According to HSE12s, the (11-20) surface of In5AsSb4 [R-3m] (8.4 Å film) has a calculated band-gap energy of 0.00 eV.

According to SG4, a Ta atom occupying a Zr lattice site (TaZr) in WC-type zirconium monotelluride (1 out of 18) has a DOS within ~0.4 eV of EF of 0.360 states/eV per atom.

At the r2SCAN+rVV10 level, neutral Mn on the Fe site (MnFe) in MnFeNi2 intermetallic [P4/mmm, No. 123] (32 atoms per supercell) shows a DOS within ~0.4 eV of EF of 0.635 states/eV per atom, a spin polarization near the Fermi level of 6.36 %, a total magnetic moment per cell of 0.155 Bohr magnetons and a maximum local spin moment of 3.660 Bohr magnetons.

According to DFT-PBEsol, a neutral Sb vacancy defect (VSb) in As5 In7 Sb2 [Immm, No. 71] (28 atoms per supercell) has a DOS within ~0.4 eV of EF of 0.448 states/eV per atom.